First-principles data

At the DFT (PBEsol) level, a (010) film of YbPd2Si (t ≈ 10 Å, outermost Pd atoms replaced with Pt) shows a ⟨d_NN⟩ of 2.490 Å, a vertical distance between the top and bottom atoms of 9.300 Å and a shortest interatomic distance between a substituted site and the remainder of the film of 2.332 Å.
At the r2SCAN meta-GGA level, the (10-11) omega-phase titanium surface (15.9-Å-thick slab) shows a ⟨d_NN⟩ of 2.669 Å, a height difference between the highest and lowest nuclei in the film of 14.57 Å and a shortest interatomic distance of 2.625 Å.